Q: What does LAK on r²SCAN geometries give for an O atom (bonded to 3 Ga; 2.48 Å from the defect) at interstitial H (charge -1; as H on metal; nearest metals Ga at 1.5 Å, Ga at 2.5 Å, Ga at 2.8 Å, Ga at 3.0 Å and Ga at 3.2 Å) in amorphous form of Ga₂O₃ (remark: such values missed their lab check; a learned potential made the glass; usually not the lowest form at this charge; includes a lasting rearrangement of the glass)?
A: The C_Q(¹⁷O) is 5.59 MHz.

Q: What does LAK on r²SCAN geometries give for an O atom (bonded to 1 In, 1 Ga and 1 Zn; 3.27 Å from the defect) at interstitial H (charge -1; as a hydroxyl; nearest metals In at 2.7 Å, In at 2.7 Å, In at 2.7 Å, In at 2.8 Å and Ga at 3.1 Å) in amorphous oxide with a metal composition of In:Ga:Zn = 3:1:1 (remark: such values missed their lab check; a learned potential made the glass; metals trap two of the electrons, and in HSE06 such forms are almost never as stable as charge +1; includes a lasting rearrangement of the glass)?
A: The C_Q(¹⁷O) is 4.95 MHz.

Q: What does HSE06 on r²SCAN geometries give for an O atom (bonded to 3 In and 1 Ga; 2.46 Å from the defect) at interstitial H (charge -1; as H on metal; nearest metals In at 1.7 Å, In at 2.0 Å, In at 3.0 Å, In at 3.3 Å and In at 3.4 Å) in indium gallium oxide (amorphous, 3 In per 1 Ga) (remark: such values missed their lab check; a learned potential made the glass; usually not the lowest form at this charge)?
A: The C_Q(¹⁷O) is -2.25 MHz.

Task: estimate the LAK on r²SCAN geometries result for an O atom (bonded to 4 Zn; 3.65 Å from the defect) at an O vacancy with one H 3.9 Å away (charge -1; as H on metal; the missing O was bonded to 1 In and 3 Zn; the metals nearest to the vacant site are In at 1.7 Å, Zn at 1.8 Å, In at 2.4 Å, In at 2.5 Å and Zn at 3.2 Å) in indium zinc oxide (amorphous, 1 In per 2 Zn) (remark: such values missed their lab check; a learned potential made the glass; it may ionize in a larger cell; metals trap two of the electrons, and in HSE06 such forms are almost never as stable as charge +1; includes a lasting rearrangement of the glass).
Answer: C_Q(¹⁷O) 1.41 MHz

Q: What does DFT-r2SCAN give for an O atom (bonded to 2 Ga and 1 Zn; 2.50 Å from the defect) at an O vacancy (charge +2; the missing O was bonded to 3 Ga; nearest metals Ga at 2.3 Å, Ga at 2.3 Å, Ga at 2.9 Å, Ga at 3.0 Å and Zn at 3.3 Å) in gallium zinc oxide (amorphous, 5 Ga per 1 Zn) (remark: such values missed their lab check; a learned potential made the glass; includes a lasting rearrangement of the glass)?
A: The C_Q(¹⁷O) is 6.87 MHz and the quadrupole asymmetry parameter η is 0.56.

Q: What does LAK on r²SCAN geometries give for an O atom (bonded to 2 In and 1 Ga; 3.53 Å from the defect) at an O vacancy holding one H (charge -1; as H on metal; the missing O was bonded to 4 In; nearest metals In at 1.8 Å, In at 1.9 Å, In at 2.1 Å, In at 2.8 Å and Ga at 3.7 Å) in amorphous In-Ga-Zn oxide (In:Ga:Zn = 5:1:3) (remark: such values missed their lab check; a learned potential made the glass; it may ionize in a larger cell; metals trap two of the electrons, and in HSE06 such forms are almost never as stable as charge +1)?
A: The C_Q(¹⁷O) is 4.11 MHz.

Q: What does HSE06 on r²SCAN geometries give for an O atom (bonded to 2 In and 1 Zn; 3.20 Å from the defect) at interstitial H (charge +1; as a hydroxyl; nearest metals Zn at 2.2 Å, Zn at 2.4 Å, Zn at 2.4 Å, Zn at 2.5 Å and Zn at 3.2 Å) in amorphous oxide with a metal composition of In:Ga:Zn = 2:1:3 (remark: such values missed their lab check; a learned potential made the glass; includes a lasting rearrangement of the glass)?
A: The C_Q(¹⁷O) is 4.09 MHz.

Task: estimate the LAK on r²SCAN geometries result for an O atom (bonded to 2 In and 1 Ga; to 2 In and 2 Ga without the defect; 3.92 Å from the defect) at interstitial H (charge -1; as a hydroxyl; nearest metals Ga at 2.4 Å, Ga at 2.5 Å, In at 2.6 Å, Ga at 2.7 Å and In at 2.9 Å) in amorphous In-Ga-Zn oxide (In:Ga:Zn = 2:3:1) (remark: such values missed their lab check; a learned potential made the glass; it may ionize in a larger cell; metals trap two of the electrons, and in HSE06 such forms are almost never as stable as charge +1).
Answer: C_Q(¹⁷O) 3.37 MHz

Q: What does HSE06 on r²SCAN geometries give for an O atom (bonded to 2 In and 1 Ga; to 3 In and 1 Ga without the defect; 3.81 Å from the defect) at interstitial H (charge +1; as a hydroxyl; nearest metals Ga at 2.3 Å, In at 2.4 Å, Ga at 2.6 Å, In at 3.0 Å and In at 3.4 Å) in indium gallium oxide (amorphous, 2 In per 1 Ga) (remark: such values missed their lab check; a learned potential made the glass)?
A: The C_Q(¹⁷O) is 3.83 MHz.

Q: What does HSE06 on r²SCAN geometries give for an O atom (bonded to 1 In and 2 Ga; 2.85 Å from the defect) at an O vacancy holding two H (charge 0; as two H on metals; the missing O was bonded to 1 In, 1 Ga and 1 Zn; nearest metals Ga at 1.7 Å, Zn at 2.1 Å, In at 2.3 Å, Ga at 3.3 Å and Ga at 3.7 Å) in amorphous oxide with a metal composition of In:Ga:Zn = 1:4:1 (remark: such values missed their lab check; a learned potential made the glass)?
A: The C_Q(¹⁷O) is 6.26 MHz.

Q: What does HSE06 on r²SCAN geometries give for an O atom (bonded to 2 In and 1 Zn at 1.95 to 2.06 Å) in amorphous In-Zn oxide (In:Zn = 1:5) (defect-free, quenched sample 3) (remark: such values missed their lab check; a learned potential made the glass)?
A: The C_Q(¹⁷O) is 5.63 MHz.

Task: estimate the LAK on r²SCAN geometries result for an O atom (bonded to 2 Ga and 1 Zn; 3.58 Å from the defect) at an O vacancy with one H 2.4 Å away (charge -1; as H on metal; the missing O was bonded to 1 Ga and 2 Zn; the metals nearest to the vacant site are Ga at 1.4 Å, Zn at 1.6 Å, Zn at 1.7 Å, Ga at 3.3 Å and Ga at 3.4 Å) in gallium zinc oxide (amorphous, 1 Ga per 1 Zn) (remark: such values missed their lab check; a learned potential made the glass; metals trap two of the electrons).
Answer: C_Q(¹⁷O) 3.96 MHz

Q: What does HSE06 on r²SCAN geometries give for an O atom (bonded to 2 In and 2 Zn; 2.38 Å from the defect) at interstitial H (charge -1; as H on metal; nearest metals Zn at 1.6 Å, Zn at 1.9 Å, In at 2.0 Å, Zn at 2.2 Å and In at 3.4 Å) in amorphous oxide with a metal composition of In:Ga:Zn = 5:1:6 (remark: such values missed their lab check; a learned potential made the glass; usually not the lowest form at this charge)?
A: The C_Q(¹⁷O) is -3.00 MHz.

Task: estimate the HSE06 on r²SCAN geometries result for an O atom (bonded to 4 Zn at 1.84 to 2.09 Å) in gallium zinc oxide (amorphous, 1 Ga per 5 Zn) (melt-quench model no. 5, without defects) (remark: such values missed their lab check; a learned potential made the glass).
Answer: C_Q(¹⁷O) 0.97 MHz

Task: estimate the HSE06 on r²SCAN geometries result for an O atom (bonded to 1 In and 2 Zn; 1.98 Å from the defect) at interstitial H (charge -1; as a hydroxyl; nearest metals Zn at 2.5 Å, In at 2.6 Å, In at 2.8 Å, Zn at 2.8 Å and In at 3.5 Å) in indium zinc oxide (amorphous, 1 In per 1 Zn) (remark: such values missed their lab check; a learned potential made the glass; it may ionize in a larger cell; metals trap two of the electrons, and in HSE06 such forms are almost never as stable as charge +1; includes a lasting rearrangement of the glass).
Answer: C_Q(¹⁷O) 3.50 MHz

Q: What does HSE06 on r²SCAN geometries give for an O atom (bonded to 3 In and 1 Zn; to 3 In without the defect; 3.08 Å from the defect) at an O vacancy holding two H (charge +2; as one H on metal and a hydroxyl; the missing O was bonded to 3 In and 1 Zn; nearest metals Zn at 1.7 Å, In at 2.0 Å, In at 2.6 Å, In at 3.0 Å and In at 3.6 Å) in indium zinc oxide (amorphous, 1 In per 3 Zn) (remark: such values missed their lab check; a learned potential made the glass)?
A: The C_Q(¹⁷O) is 3.56 MHz.

Q: What does HSE06 on r²SCAN geometries give for an O atom (neighbours Ga at 1.90 Å (which has 4 O), Zn at 2.07 Å (5 O), In at 2.08 Å (4 O), Zn at 2.08 Å (3 O); 2.57 Å from the defect) at interstitial H (charge -1; as H on metal; nearest metals Zn at 1.6 Å, In at 2.1 Å, In at 2.6 Å, In at 3.0 Å and In at 3.4 Å) in amorphous oxide with a metal composition of In:Ga:Zn = 2:1:2 (remark: such values missed their lab check; a learned potential made the glass; usually not the lowest form at this charge)?
A: The C_Q(¹⁷O) is 2.68 MHz and the quadrupole asymmetry parameter η is 0.81.

Task: estimate the DFT-r2SCAN result for an O atom (bonded to 1 In, 1 Ga and 1 Zn; to 1 In, 1 Ga and 2 Zn without the defect; 3.57 Å from the defect) at an O vacancy holding two H (charge 0; as one H on metal and a hydroxyl; the missing O was bonded to 3 In; nearest metals In at 2.0 Å, In at 2.2 Å, In at 2.3 Å, Zn at 3.0 Å and In at 3.2 Å) in amorphous form of InGaZnO₄ (remark: such values missed their lab check; a learned potential made the glass; includes a lasting rearrangement of the glass).
Answer: C_Q(¹⁷O) 5.57 MHz and quadrupole asymmetry parameter η 0.72

Task: estimate the DFT-r2SCAN result for an O atom (bonded to 3 In; 3.31 Å from the defect) at an O vacancy (charge 0; the missing O was bonded to 3 In; nearest metals In at 1.6 Å, In at 1.9 Å, In at 2.1 Å, In at 3.6 Å and In at 3.6 Å) in indium zinc oxide (amorphous, 5 In per 1 Zn) (remark: such values missed their lab check; a learned potential made the glass).
Answer: C_Q(¹⁷O) 4.83 MHz and quadrupole asymmetry parameter η 0.64

Q: What does LAK on r²SCAN geometries give for an O atom (bonded to 1 Ga and 2 Zn; 2.93 Å from the defect) at an O vacancy holding two H (charge +2; as one H on metal and a hydroxyl; the missing O was bonded to 1 In, 1 Ga and 1 Zn; nearest metals Zn at 1.9 Å, Ga at 2.1 Å, In at 2.9 Å, Ga at 3.3 Å and Ga at 3.3 Å) in amorphous In-Ga-Zn oxide (In:Ga:Zn = 1:2:1) (remark: such values missed their lab check; a learned potential made the glass)?
A: The C_Q(¹⁷O) is 4.61 MHz.

Task: estimate the DFT-r2SCAN result for an O atom (bonded to 1 In and 2 Ga at 1.84 to 2.22 Å) in amorphous oxide with a metal composition of In:Ga:Zn = 1:3:2 (melt-quench model no. 8, without defects) (remark: such values missed their lab check; a learned potential made the glass).
Answer: C_Q(¹⁷O) 4.27 MHz and quadrupole asymmetry parameter η 0.31

Q: What does DFT-r2SCAN give for an O atom (bonded to 2 Ga and 1 Zn; 3.44 Å from the defect) at an O vacancy (charge +2; the missing O was bonded to 2 Ga and 1 Zn; nearest metals Zn at 2.4 Å, Ga at 2.5 Å, Ga at 2.8 Å, Ga at 2.9 Å and Zn at 3.3 Å) in gallium zinc oxide (amorphous, 2 Ga per 1 Zn) (remark: such values missed their lab check; a learned potential made the glass)?
A: The C_Q(¹⁷O) is -3.94 MHz and the quadrupole asymmetry parameter η is 0.66.

Task: estimate the HSE06 on r²SCAN geometries result for an O atom (bonded to 2 Ga and 1 Zn; 2.91 Å from the defect) at interstitial H (charge +1; as a hydroxyl; nearest metals Zn at 2.3 Å, Zn at 2.4 Å, Ga at 2.5 Å, Zn at 2.6 Å and Ga at 2.7 Å) in amorphous oxide with a metal composition of In:Ga:Zn = 1:3:6 (remark: such values missed their lab check; a learned potential made the glass).
Answer: C_Q(¹⁷O) 5.04 MHz

Task: estimate the DFT-r2SCAN result for an O atom (bonded to 2 Ga and 1 Zn; 2.56 Å from the defect) at interstitial H (charge -1; as H on metal; nearest metals Zn at 1.7 Å, Zn at 1.8 Å, Ga at 3.1 Å, Zn at 3.1 Å and Ga at 3.2 Å) in amorphous oxide with a metal composition of In:Ga:Zn = 3:2:1 (remark: such values missed their lab check; a learned potential made the glass; usually not the lowest form at this charge).
Answer: C_Q(¹⁷O) 5.58 MHz and quadrupole asymmetry parameter η 0.51

Task: estimate the DFT-r2SCAN result for an O atom (bonded to 3 In and 1 Zn; to 3 In without the defect; 3.87 Å from the defect) at interstitial H (charge -1; as H on metal; nearest metals Zn at 1.6 Å, In at 2.0 Å, Zn at 2.7 Å, Zn at 2.8 Å and Zn at 3.1 Å) in amorphous oxide with a metal composition of In:Ga:Zn = 4:2:3 (remark: such values missed their lab check; a learned potential made the glass; usually not the lowest form at this charge; includes a lasting rearrangement of the glass).
Answer: C_Q(¹⁷O) 4.01 MHz and quadrupole asymmetry parameter η 0.47

Task: estimate the LAK on r²SCAN geometries result for an O atom (bonded to 3 In and 1 Ga; 2.80 Å from the defect) at an O vacancy (charge 0; the missing O was bonded to 2 Ga; nearest metals Ga at 1.6 Å, Ga at 1.7 Å, Ga at 2.6 Å, In at 3.3 Å and In at 3.5 Å) in indium gallium oxide (amorphous, 1 In per 2 Ga) (remark: such values missed their lab check; a learned potential made the glass).
Answer: C_Q(¹⁷O) 3.15 MHz

Task: estimate the HSE06 on r²SCAN geometries result for an O atom (bonded to 3 Zn at 1.90 to 1.91 Å) in gallium zinc oxide (amorphous, 1 Ga per 2 Zn) (melt-quench model no. 3, without defects) (remark: such values missed their lab check; a learned potential made the glass).
Answer: C_Q(¹⁷O) 4.29 MHz

Task: estimate the LAK on r²SCAN geometries result for an O atom (bonded to 1 In and 3 Ga; 3.10 Å from the defect) at an O vacancy (charge +2; the missing O was bonded to 3 Ga; nearest metals Ga at 2.0 Å, Ga at 2.0 Å, Ga at 2.3 Å, Ga at 2.8 Å and Ga at 3.0 Å) in indium gallium oxide (amorphous, 1 In per 5 Ga) (remark: such values missed their lab check; a learned potential made the glass).
Answer: C_Q(¹⁷O) -2.79 MHz

Q: What does DFT-r2SCAN give for an O atom (bonded to 2 In and 1 Ga at 1.84 to 2.29 Å) in indium gallium oxide (amorphous, 1 In per 1 Ga) (melt-quench model no. 5, without defects) (remark: such values missed their lab check; a learned potential made the glass)?
A: The C_Q(¹⁷O) is 4.96 MHz and the quadrupole asymmetry parameter η is 0.14.

Q: What does DFT-r2SCAN give for an O atom (bonded to 3 In at 2.06 to 2.11 Å) in amorphous oxide with a metal composition of In:Ga:Zn = 10:1:1 (melt-quench model no. 5, without defects) (remark: such values missed their lab check; a learned potential made the glass)?
A: The C_Q(¹⁷O) is 4.00 MHz and the quadrupole asymmetry parameter η is 0.36.

Task: estimate the DFT-r2SCAN result for an O atom (bonded to 3 In and 1 Zn at 2.02 to 2.28 Å) in amorphous oxide with a metal composition of In:Ga:Zn = 4:1:1 (melt-quench model no. 6, without defects) (remark: such values missed their lab check; a learned potential made the glass).
Answer: C_Q(¹⁷O) 2.76 MHz and quadrupole asymmetry parameter η 0.86

Task: estimate the DFT-r2SCAN result for an O atom (bonded to 1 In and 2 Zn at 1.91 to 2.04 Å) in indium zinc oxide (amorphous, 2 In per 1 Zn) (melt-quench model no. 5, without defects) (remark: such values missed their lab check; a learned potential made the glass).
Answer: C_Q(¹⁷O) 5.91 MHz and quadrupole asymmetry parameter η 0.46